Calculated properties

Formula	Symmetry	Case	Theory	Remark	Result
In1 Ni2 Ta1	No. 123	-	PBEsol	-	bulk modulus 158 GPa
K2CaBr4	I4/mmm	-	PET-MAD-S 1.6+D3(BJ) (machine-learned potential)	-	volume 36.7 Å³/atom
rhombohedral perovskite potassium niobate	-	+0.75% shear strain between [11-20] and [1-100]	HSE06	-	theoretical band gap 3.87 eV
Ca1 Mg1	No. 62	-	AM05	doubtful: it includes the strain energy of another functional's geometry	formation energy -0.03 eV/atom
Cu1 Hf6 Mo1	No. 47	on the lattice of Ti6MoCu	MACE-MPA-0 (machine-learned potential)	-	bulk modulus 246 GPa
As1 H1 Mg1 Ra1	No. 156	-	r2SCAN+SOC	-	hole mass (harmonic mean over directions) 0.800 m_e
C6H8As2	P21/c	at 8 GPa	r2SCAN+D3(BJ)	-	volume 8.1 Å³/atom
Ni1 Pr1 Si1	No. 129	-	HSE06	-	magnetic moment 0.82 μB/atom